RPBE predicts that a neutral vacant P site (next to 1 Al and 3 Ga) in GaAlNP (P3m1) ((0001) biaxial strain ε = -1% (indexed on the ordered crystal's axes), 32 atoms per cell) (remark: doubtful) has a net spin moment of the cell of 0.327 μB and a largest spin moment on one atom of 0.028 μB.

PBE+D3(BJ) predicts that a neutral vacant S site in CsLaS2 (R-3m) ((0001) biaxial strain ε = +2% (indexed on the ordered crystal's axes), 28 atoms per cell) (remark: doubtful: the moment doesn't fit the electron count, so bands are partly filled on this k-mesh) has a net spin moment of the cell of 0.876 μB and a largest spin moment on one atom of 0.191 μB.

PBE gives a Se dopant on a N site (site 6 of 8) in ordered Ge1.5Si1.5N4 (Pm) (1 in every 16 substituted) a net spin moment of the cell of 0.958 μB and a largest spin moment on one atom of 0.185 μB.

PBEsol gives Co substituting for Fe in LaFe4Sb12 (Im-3) (25% Co) a net spin moment of the cell of 0.000 μB and a largest spin moment on one atom of 0.000 μB.

vdW-DF-cx gives a neutral Se-on-Ga antisite defect (site 3 of 3) in a sheet of AlGa5Se6 (supercell of 36 atoms) a net spin moment of the cell of 1 μB and a largest spin moment on one atom of 0.453 μB.

PBE+D3(BJ) gives a neutral vacant Pb site in PbF4 (I4/mmm) (supercell of 25 atoms) a net spin moment of the cell of 4 μB and a largest spin moment on one atom of 0.966 μB.

PBE gives a neutral vacant In site (site 2 of 2) in a sheet of ordered In0.5Ga0.5Te (supercell of 36 atoms) a net spin moment of the cell of 1 μB and a largest spin moment on one atom of 0.118 μB.

optB88-vdW predicts that Zn substituting for In in InGa3S4 (P3m1) (1 in 4) (remark: doubtful) has a net spin moment of the cell of 0.000 μB and a largest spin moment on one atom of 0.000 μB.

HSE06 gives Co substituting for Ga in InGaSe2 (R3m) (1 in 7) a net spin moment of the cell of 2 μB and a largest spin moment on one atom of 2.315 μB.

LDA gives an Au dopant on a Mg site in sodalite-type MgO (1 in every 12 substituted) a net spin moment of the cell of 1 μB and a largest spin moment on one atom of 0.337 μB.

PBEsol predicts that a neutral vacant Al site in AlBN2 (P3m1) ((0001)-oriented, in-plane biaxial strain of -1%, supercell size 36 atoms) has a net spin moment of the cell of 2.96 μB.

PBEsol gives a neutral Ta-on-Si antisite (site 2 of 2) in YSi2TaO8 (I-4m2) (36-atom cell) a net spin moment of the cell of 1 μB and a largest spin moment on one atom of 0.124 μB.

HSE03 gives a Sb dopant on a Te site (site 5 of 5) in Cd5HgSTe5 (P3m1) (1 in every 15 substituted) (remark: doubtful: the k-mesh, or the interpolation on it, may be too coarse) a net spin moment of the cell of 0.000 μB and a largest spin moment on one atom of 0.000 μB.

PBE predicts that a neutral Sr vacancy in Sr2ZrTiO6 (I4/m) (40-atom cell) (remark: doubtful) has a net spin moment of the cell of 0.469 μB and a largest spin moment on one atom of 0.031 μB.

HSE06 predicts that a Pb dopant on a Ti site in TiTaO4 (I4_1md) (1 in every 6 substituted) has a net spin moment of the cell of 4 μB and a largest spin moment on one atom of 0.671 μB.

LDA gives a Hf dopant on a Sc site in thortveitite (Sc2Si2O7) (C2/m) (1 in every 6 substituted) (remark: doubtful) a net spin moment of the cell of 0.407 μB and a largest spin moment on one atom of 0.050 μB.

PBE+D3 predicts that Zn substituting for Ga in In3GaSe2S2 (P3m1) (under -3% of biaxial strain in the (0001) plane, 1 in 4) (remark: doubtful) has a net spin moment of the cell of 0.000 μB and a largest spin moment on one atom of 0.000 μB.

PBE+D3 predicts that P substituting for O (site 3 of 8) in CdZn3O4 (P3m1) (1 in 24) has a net spin moment of the cell of 1.055 μB and a largest spin moment on one atom of 0.500 μB.

PBE+D3 predicts that an As dopant on a Se site (site 2 of 2) in In4TeSe2S (P3m1) (25% As-doped) (remark: doubtful) has a net spin moment of the cell of 0.000 μB and a largest spin moment on one atom of 0.000 μB.

HSE06 gives a neutral Fe-on-Ge antisite defect in stannite-type Cu2FeGeS4 (supercell of 32 atoms) (remark: not the ground state) a net spin moment of the cell of 20 μB and a largest spin moment on one atom of 3.772 μB.

PBE predicts that Se substituting for Cl in RbCl (R-3m) (under +1% of biaxial strain in the (111) plane, 1 in 16) has a net spin moment of the cell of 1 μB.

PBEsol predicts that Sb substituting for Zn in defect chalcopyrite ZnGa2S4 (I-4) (1 in 5) has a net spin moment of the cell of 0.996 μB and a largest spin moment on one atom of 0.219 μB.

r2SCAN gives Cd substituting for Ga in InGaO3 (P63/mmc) (1 in 6) a net spin moment of the cell of 1 μB and a largest spin moment on one atom of 0.209 μB.

r2SCAN predicts that a Sb dopant on a Ge site in Ni2GeO4 (Fd-3m) (1 in every 4 substituted) has a net spin moment of the cell of 15.04 μB and a largest spin moment on one atom of 1.634 μB.

PBEsol gives a neutral vacant Sc site (site 2 of 2) in YSc4N5 (R-3m) (supercell of 30 atoms) (remark: doubtful: the moment doesn't fit the electron count, so bands are partly filled on this k-mesh) a net spin moment of the cell of 1.603 μB and a largest spin moment on one atom of 0.152 μB.

LDA predicts that a Zn dopant on an In site in ordered In0.5Al1.5O3 (R3) (1 in every 4 substituted) has a net spin moment of the cell of 1 μB and a largest spin moment on one atom of 0.105 μB.

PBEsol gives N substituting for S in MnS (R-3m) (1 in 14) (remark: doubtful) a net spin moment of the cell of 0.003 μB and a largest spin moment on one atom of 3.929 μB.

WC predicts that As substituting for S (site 2 of 3) in Cd4S3Te (P3m1) (1 in 12) (remark: doubtful: the moment doesn't fit the electron count, so bands are partly filled on this k-mesh) has a net spin moment of the cell of 0.552 μB and a largest spin moment on one atom of 0.088 μB.

LDA gives N substituting for O in stishovite (SiO2) (P42/mnm) (6.25% N) a net spin moment of the cell of 1 μB and a largest spin moment on one atom of 0.709 μB.

PBE+D3(BJ) gives a neutral vacant Bi site in Bi2Te3 (R-3m) (supercell of 35 atoms) (remark: doubtful: the moment doesn't fit the electron count, so bands are partly filled on this k-mesh) a net spin moment of the cell of 0.707 μB and a largest spin moment on one atom of 0.076 μB.

LDA predicts that a N dopant on an O site in rhombohedral LaAlO3 (R-3c) (8.33% N-doped) has a net spin moment of the cell of 1 μB and a largest spin moment on one atom of 0.504 μB.

PBEsol predicts that a B dopant on a Si site in ZnSiN2 (R3m) (25% B-doped) (remark: doubtful) has a net spin moment of the cell of 0.168 μB and a largest spin moment on one atom of 0.039 μB.